DFT results

When Heusler Co2FeGe is calculated with DFT-PBE, the magnetoelastic coupling |b| in PBE is 16.30 MJ/m³.